{"formula": "Ge3C", "sg": "P63mc", "case": "+2.25% biaxial strain in the (0001) plane, other dimensions held", "xc": "PBE", "mean distance to the nearest neighbour [Å]": 2.167, "shortest distance from C to its first shell of neighbours [Å]": 2.018, "longest distance from C to its first shell of neighbours [Å]": 2.238}
{"formula": "NbW2Mo2", "sg": "Fmm2, no. 42", "case": "+1.5% equibiaxial strain in (001)", "xc": "PBE", "volume [Å³/atom]": 17}
{"formula": "hexagonal tripotassium bismuthide", "sg": "P63/mmc, no. 194", "xc": "r2SCAN", "density [g/cm³]": 2.995, "mean distance to the nearest neighbour [Å]": 3.603, "lattice constant a [Å]": 6.174, "lattice constant c [Å]": 10.96, "mean distance from the Bi site to its 11 nearest neighbours [Å]": 3.822, "experiment": "density = 2.98 g/cm³, a = 6.18, c = 10.93 Å (Na3As type)"}
{"formula": "NbSi3C4", "sg": "P3m1", "xc": "GFN1-xTB (tight binding)", "density of states within about 0.2 eV of the Fermi level [states/eV per atom]": 0.593, "shear modulus (Hill average) [GPa]": 83.35, "Young's modulus (Hill average) [GPa]": 215.2, "elastic constant C11 [GPa]": 314.2, "elastic constant C12 [GPa]": 119.2, "elastic constant C13 [GPa]": 85.45}
{"formula": "In2CuCl3", "sg": "P-3m1, no. 164", "case": "lattice parameters set to Li2CuCl3 values", "xc": "optB88-vdW", "density of states within about 0.2 eV of the Fermi level [states/eV per atom]": 0.057}
{"formula": "Ir2MnF12", "sg": "I-42d", "xc": "PBE+U", "lattice constant a [Å]": 7.776, "lattice constant c [Å]": 16.30}
{"formula": "Hf", "sg": "Im-3m", "xc": "PBE+SOC", "calculated band gap [eV]": 0.0, "experiment": "Hf (phase not stated): band gap = 0 eV (a metal, no gap)"}
{"formula": "ordered Mg0.2Zn0.8O", "sg": "R3m, no. 160", "case": "-1.5% equibiaxial strain in (0001)", "xc": "PET-OMAD-S (machine-learned potential)", "energy relative to the unstrained cell [meV/atom]": 4.018, "mean in-plane stress, positive in tension [GPa]": -3.628}
{"formula": "Ta5Nb", "sg": "Pmmm, no. 47", "xc": "LDA", "volume [Å³/atom]": 18}
{"formula": "B2S2Te", "sg": "I41md", "case": "at 1.5 GPa", "xc": "PBE", "volume [Å³/atom]": 17}
{"formula": "Sc5AlIn2N8", "sg": "P2", "case": "-0.75% biaxial strain in the (001) plane", "xc": "mBJ", "hole mass (harmonic mean over directions) [m_e]": 0.894}
{"formula": "HfZr2Al", "sg": "Fm-3m, no. 225", "case": "lattice parameters set to HfZr2Ga values", "xc": "PBE", "density of states within about 0.2 eV of the Fermi level [states/eV per atom]": 1.369, "mean Fermi velocity [10⁵ m/s]": 2.584}
{"formula": "HfZr4C2N3", "sg": "R3m", "case": "at 8 GPa", "xc": "PBEsol", "lattice constant a [Å]": 3.217, "lattice constant c [Å]": 39.34, "density [g/cm³]": 8.609, "mean distance to the nearest neighbour [Å]": 2.260, "mean distance from the Zr site to its 6 nearest neighbours [Å]": 2.279}
{"formula": "InGa2Al2As5", "sg": "I-4m2", "case": "+2% biaxial strain in the (001) plane", "xc": "GFN1-xTB (tight binding)", "volume [Å³/atom]": 24}
{"formula": "CaNiSi2O6", "sg": "C2/c", "xc": "r2SCAN", "remark": "doubtful", "electron effective mass [m_e]": 3.89}
{"formula": "Ti3CoPd2Ge3", "sg": "Amm2, no. 38", "case": "under +1.5% shear between [010] and [001]", "xc": "PBE", "mean distance to the nearest neighbour [Å]": 2.494, "shortest distance from Ti to its first shell of neighbours [Å]": 2.635, "longest distance from Ti to its first shell of neighbours [Å]": 3.085}
{"formula": "high quartz (silicon(IV) oxide)", "case": "[1-100] axis strained uniaxially by +1.5%", "xc": "GLLB-SC", "remark": "doubtful", "hole mass (harmonic mean over directions) [m_e]": 3.036}
{"formula": "Ru2Cu5Al5", "sg": "R3", "case": "+2% biaxial strain in the (0001) plane, other dimensions held", "xc": "PET-OMat-S (machine-learned potential)", "energy relative to the unstrained cell [meV/atom]": 9.308, "mean in-plane stress, positive in tension [GPa]": 5.122}
{"formula": "ordered CsSnCl1.5Br1.5", "sg": "P-4m2, no. 115", "xc": "PBE+D3", "volume [Å³/atom]": 38}
{"formula": "gold dioxide", "sg": "Fmmm, no. 69", "case": "under biaxial strain of +3% in the (001) plane, other dimensions fixed", "xc": "LDA", "density of states within about 0.2 eV of the Fermi level [states/eV per atom]": 0.920, "mean Fermi velocity [10⁵ m/s]": 2.371, "energy relative to the unstrained cell [meV/atom]": 19.35, "mean in-plane stress, positive in tension [GPa]": 6.838}
{"formula": "TiCoNi2Al2", "sg": "Amm2, no. 38", "case": "pressure: 8 GPa", "xc": "MS2", "density of states within about 0.2 eV of the Fermi level [states/eV per atom]": 0.585}
{"formula": "WMo3Se8", "sg": "Pm", "xc": "r2SCAN+rVV10", "remark": "doubtful: it includes the strain energy of another functional's geometry", "formation energy [eV/atom]": -0.6}
{"formula": "WSnS3Se", "sg": "P3m1, no. 156", "case": "-2% equibiaxial strain in (0001)", "xc": "r2SCAN+rVV10", "calculated band gap [eV]": 0.0}
{"formula": "NaFe3O2F6", "sg": "P21/c", "xc": "r2SCAN", "largest spin moment on one atom [μB]": 4.180}
{"formula": "ordered Sn0.375Ge0.625", "sg": "Pm, no. 6", "case": "+0.5% equibiaxial strain in (001)", "xc": "PBEsol", "volume [Å³/atom]": 27}
{"formula": "Hf3Zr2TiN6", "sg": "C2/m, no. 12", "case": "[001] axis strained uniaxially by +2.4%", "xc": "r2SCAN", "lattice constant a [Å]": 10.00, "lattice constant b [Å]": 4.484, "lattice constant c [Å]": 6.548, "density [g/cm³]": 10.16, "mean distance to the nearest neighbour [Å]": 2.222, "shortest distance from Hf to its first shell of neighbours [Å]": 2.199}
{"formula": "MnBi2Te4", "case": "two-dimensional crystal", "xc": "TPSS", "electron affinity [eV]": 4.0}
{"formula": "W2SeTe3", "sg": "P3m1", "case": "-2.4% biaxial strain in the (0001) plane", "xc": "PBE+D3(BJ)", "lattice constant a [Å]": 3.360, "lattice constant c [Å]": 13.64, "density [g/cm³]": 10.33, "mean distance to the nearest neighbour [Å]": 2.652, "shortest distance from W to its first shell of neighbours [Å]": 2.543, "longest distance from W to its first shell of neighbours [Å]": 2.714}
{"formula": "ordered Si0.25Ge0.75", "sg": "P-4m2, no. 115", "case": "-1% equibiaxial strain in (001)", "xc": "PET-MAD-S 1.6 (machine-learned potential)", "energy relative to the unstrained cell [meV/atom]": 1.550, "mean in-plane stress, positive in tension [GPa]": -1.173}
{"formula": "indium(II) telluride", "sg": "C2/m, no. 12", "xc": "PBE+D3(BJ)", "formation energy [eV/atom]": -0.3, "experiment": "InTe (I4/mcm): formation enthalpy = -0.373 eV/atom (298 K)"}
{"formula": "Ga3P2Bi", "sg": "I-4m2, no. 119", "xc": "LDA", "formation energy [eV/atom]": -0.1}
{"formula": "YGa2", "sg": "P6/mmm", "xc": "r2SCAN", "density of states within about 0.2 eV of the Fermi level [states/eV per atom]": 0.359, "mean Fermi velocity [10⁵ m/s]": 6.878}